First-principles data

r2SCAN on r2SCAN+rVV10 geometries gives an O atom (bonded to C and Hf) of intact adsorbed Hf(OtBu)4 on clean Mo(110) surface (surface coverage 0.65 nm⁻²) a ground-state partial charge on O from Bader analysis of -1.23 e, a Bader charge of O with the core hole (hole charge included) of -0.73 e and an adsorbate's uptake of Bader electrons in response to core ionisation (overstates the charge transfer) of 0.70.
r2SCAN meta-GGA gives the complex formed by Ca on the Al site and O on the N site in aluminum nitride (charge 0, atom: O with 3 Al at 1.86 to 1.88 Å and 1 Ca at 2.21 Å, part of the defect) a ground-state q_Bader(O) of -1.69 e.
r2SCAN meta-GGA gives Sc on Ti's site in rutile TiO2 in P42/mnm (charge -1) a mean Bader charge on 6 O atoms at 2.1 Å from the defect centre of -1.19 e, a mean Bader charge on 2 Ti atoms at 3.0 Å from the defect centre of 2.33 e, a mean Bader charge on 4 O atoms at 3.5 Å from the defect centre of -1.18 e and a mean Bader charge on 3 Ti atoms at 3.5 Å from the defect centre of 2.33 e.
r2SCAN meta-GGA gives the complex formed by Si on the Hf site and Si on the Hf site in hafnon (hafnium silicate) (charge 0, atom: O with 2 Si at 1.64 to 1.69 Å, 1.7 Å from the defect) a ground-state q_Bader(O) of -1.60 e and a Bader charge difference Δq of O (defective minus pristine crystal) of -0.12 e.
r2SCAN on r2SCAN+rVV10 geometries predicts that an O atom (in Cl2HO3Si; bonded to 2 O) of the adsorbed product of the step O-SiHCl2* + O3 → O-SiCl2(OOOH)* (earlier: SiHCl3 binds at O-H and loses Cl as HCl) on α-cristobalite SiO2(101) with 4.9 single silanols per nm² (coverage 0.61 per nm²) (remark: the product may have lower forms; less sure, as electrons probably drifted into a level that the hole pulls down) has a Bader charge of O with the core hole (hole charge included) of 0.05 e and an adsorbate's uptake of Bader electrons in response to core ionisation (overstates the charge transfer) of 0.10.
r2SCAN on r2SCAN+rVV10 geometries gives an O atom (in O4Ru; bonded to Ru, and to Si of the surface; O-Ru 2.01 Å, O-surface Si 1.63 Å; one of 2 alike) of reacted RuO4 (inserted into a surface Si-Si bond) on bare Si(100), with buckled dimers (p(2×2)) (coverage 0.85 per nm²) (remark: other products may be lower) a ground-state partial charge on O from Bader analysis of -1.30 e, a Bader charge of O with the core hole (hole charge included) of -0.82 e and an adsorbate's uptake of Bader electrons in response to core ionisation (overstates the charge transfer) of 0.42.
r2SCAN on r2SCAN+rVV10 geometries gives a surface O atom (bonded to H and Ta, and to Mo of the adsorbate; 1.9 Å below the adsorbate-free surface's top heavy atom) beside intact adsorbed MoO2Cl2 on a-Ta2O5 (4.7 OH/nm²) (surface coverage 0.79 nm⁻²) (remark: one small patch, and a learned potential made the glass; the surface is metastable, as it has a lower form) a ground-state partial charge on O from Bader analysis of -1.23 e and a Bader charge of O with the core hole (hole charge included) of -0.79 e.
r2SCAN meta-GGA predicts that Ge on La's site next to N on O's site in hexagonal La2O3 in P-3m1 (charge +2, on the O site with 4 La at 2.37 to 2.45 Å, atom: O with 1 N at 1.52 Å and 5 La at 2.65 to 2.90 Å, 1.5 Å from the defect) has a ground-state q_Bader(O) of -0.95 e and a Bader charge difference Δq of O (defective minus pristine crystal) of 0.49 e.
r2SCAN on r2SCAN+rVV10 geometries gives an O atom (bonded to C and Si, and to Ni of the surface) of intact adsorbed Si(OEt)4 on clean NiSi(010) surface (indexed in Pnma with b as the shortest axis) (surface coverage 0.44 nm⁻²) (remark: the thin slab distorts; the surface is metastable, as it has a lower form) a ground-state partial charge on O from Bader analysis of -1.39 e, a Bader charge of O with the core hole (hole charge included) of -0.82 e and an adsorbate's uptake of Bader electrons in response to core ionisation (overstates the charge transfer) of 0.32.
r2SCAN meta-GGA gives the complex formed by N on the O site and Si on the Hf site in HZO in Pc, no. 7 (polar orthorhombic, layer-by-layer Hf/Zr ordering on (001), defect charge +3, O site (nearest neighbors: 2 Hf at 2.04–2.13 Å, 1 Zr at 2.17 Å)) an O Bader charge (one atom, 3.6 Å from the defect center) of -1.36 e, an O Bader charge (one atom, 3.7 Å from the defect center) of -1.32 e and an O Bader charge (one atom, 4.0 Å from the defect center) of -1.33 e.
r2SCAN on r2SCAN+rVV10 geometries gives an O atom (in C11H10Co2O5; bonded to C; one of 3 alike) of the adsorbed product of the step CCTBA → CO* + C11H10Co2O5* (CCTBA dissociates at its Co-C bond) on clean (-111) face of HfO2 in the monoclinic phase (surface coverage 0.76 nm⁻²) (remark: the product may have lower forms; less sure, as electrons probably drifted into a level that the hole pulls down) a Bader charge of O with the core hole (hole charge included) of -0.69 e and an adsorbate's uptake of Bader electrons in response to core ionisation (overstates the charge transfer) of 0.16.
r2SCAN on r2SCAN+rVV10 geometries gives an O atom (bonded to S and Zn of the surface) of reacted O3 (split into HO2 (with H from the slab, on S) and HOS (with SH from the slab, on Zn)) on zinc-blende ZnS(110) with as many H2S as top-layer Zn, one in three dissociated to SH and H (surface coverage 0.82 nm⁻²) (remark: the surface is metastable, as it has a lower form; other products may be lower) a ground-state partial charge on O from Bader analysis of -1.30 e, a Bader charge of O with the core hole (hole charge included) of -0.77 e and an adsorbate's uptake of Bader electrons in response to core ionisation (overstates the charge transfer) of 0.31.
r2SCAN meta-GGA gives the complex formed by Zn on the Cu site and an O vacancy in cuprous oxide in Pn-3m, no. 224 (charge +1, atom: O with 3 Cu at 1.86 to 1.87 Å and 1 Zn at 1.93 Å, 1.9 Å from the defect) a ground-state q_Bader(O) of -1.14 e and a Bader charge difference Δq of O (defective minus pristine crystal) of -0.04 e.
r2SCAN meta-GGA predicts that an O atom (bonded to 3 Hf at 2.02 to 2.22 Å; 2.6 Å from the defect's centre; 3.7 Å into the monoclinic HfO2(010) from the electrode's outer plane) at interstitial O (1.9 Å into the monoclinic HfO2(010) from the electrode's outer plane) in a stack of m-HfO2(010) sandwiched by Pt(111) electrodes (remark: one small model of the interface) has a Bader partial charge q of oxygen (ground state) of -1.34 e and an occupancy gain of the atom carrying the core hole (states within about ±1 eV of EF) of 0.00.
r2SCAN meta-GGA gives an O atom (bonded to 2 Ti at 2.22 to 2.26 Å, 2 Hf at 2.26 Å and 1 La at 2.44 Å; bonded to the added La; 1.6 Å into the orthorhombic Hf0.5Zr0.5O2 from the electrode's outer plane that the polarization points towards) at La on Ti's site (0.3 Å outside the electrode's outer plane that the polarization points towards) in a stack of TiN(111)/Hf0.5Zr0.5O2 (orthorhombic)/TiN(111) + 5.6 O/nm² (remark: one small model of the interface; the oxide has a head-to-head domain wall) a Bader partial charge q of oxygen (ground state) of -1.42 e and an occupancy gain of the atom carrying the core hole (states within about ±1 eV of EF) of -0.01.
r2SCAN meta-GGA gives the complex formed by C on the O site and Ti on the Ga site in β-gallium oxide in C2/m, no. 12 (defect charge -1, 4-fold O site (O–Ga 1.87–2.07 Å) and 6-fold Ga site (Ga–O 1.94–2.07 Å)) a mean Bader charge on 4 O atoms at 3.1 Å from the defect centre of -1.31 e, an O Bader charge (one atom, 3.2 Å from the defect center) of -1.30 e, a mean Bader charge on 2 O atoms at 3.8 Å from the defect centre of -1.31 e and an O Bader charge (one atom, 4.0 Å from the defect center) of -1.31 e.